Simulation summary

When α′-Ag<sub>3</sub>In(311) surface (6.2 Å thick) is calculated with PET-OMat-S (machine-learned potential), the E<sub>surf</sub> is 0.74 J m-2. When Hf<sub>3</sub>Ru<sub>2</sub>Ni(110) surface (P4/mmm, No. 123) (6.8 Å thick) is calculated with r2SCAN meta-GGA, the E<sub>surf</sub> is 2.16 J m-2. When the (100) surface of Ga4AlPSb4 (Imm2) (6.4 Å film) is calculated with PET-OMAD-S (machine-learned potential), the E<sub>surf</sub> is 0.59 J m-2. We ran optB88-vdW on Ba<sub>2</sub>In<sub>3</sub>Bi<sub>2</sub>(100) surface (C2/m, No. 12) (11.5 Å thick) (remark: doubtful: it includes the strain energy of another functional's geometry) and found that its E<sub>surf</sub> is 0.44 J m-2.